Computed values

(100) LiC surface in No. 71, 7.3 Å thin film; r2SCAN; mean NN distance: 1.708 Å; vertical distance between the film's topmost and bottommost nuclei: 5.288 Å; smallest interatomic separation: 1.250 Å
indium monotelluride (InTe) in No. 187, isolated sheet, 1-layer; PBE+D3(BJ); mean NN distance: 2.815 Å; height difference Δz between the highest and lowest atoms: 5.596 Å; a: 4.293 Å
GeSiO4 in No. 20, neutral Si monovacancy (V(Si)), 24-atom supercell; r2SCAN (remark: doubtful); maximum atom-resolved spin moment: 0.853 Bohr magnetons
(110) SrPdCdGa2 surface in No. 129, 8.8 Å thin film; PBE+rVV10L; calculated bandgap energy: 0.00 eV
Ga3Al5Sb8 in No. 8; PET-OMat-S+D3(BJ) (machine-learned potential); E_f: -0.07 eV/atom
Li2Mg in No. 63, neutral Li-on-Mg antisite defect (Li(Mg)), 36-atom cell, Li-rich growth conditions; PET-OMat-S (machine-learned potential); energy of formation: -0.04 eV
ZrIn3CN3 in No. 221; PBEsol; cell volume per atom: 12.7 A^3/atom
rutile-type silica, F incorporated on the O sublattice (F(O)), 6.25% F doping; PBEsol; a: 4.260 Å; c-axis lattice parameter: 2.716 Å; ⟨d⟩ from the doped site to its 3 NNs: 1.969 Å; volumetric strain based on volume per atom: 4.476 %